* h-BN, C_N, at the measured lattice, charge -1, atom: B with 1 C at 1.46 Å and 2 N at 1.47 Å, 1.5 Å from the defect: r2SCAN QTAIM atomic charge of B in the ground state 2.10 e, change in B Bader charge relative to the perfect crystal -0.12 e
* In-Ga-Zn oxide (amorphous, 5:1:3 metal atomic ratio), O atom (bonded to 3 In and 1 Zn; 3.73 Å from the defect) at an O vacancy (charge +2; the missing O was bonded to 4 In; nearest metals In at 2.1 Å, In at 2.4 Å, In at 2.5 Å, In at 2.6 Å and Zn at 3.7 Å): HSE06 on r2SCAN geometries (remark: such values missed their lab check; a learned potential made the glass) ¹⁷O QCC (C_Q) 3.23 MHz